Simulation summary

Q: What does r2SCAN+rVV10//rev-vdW-DF2 give for H₂(a) → 2 H(a) over Ru(0001) predosed with I to 5.9 atoms/nm² (A = 1.02 nm²) (remark: not checked against measurements)?
A: The reaction energy (each species adsorbed separately) is -0.23 eV.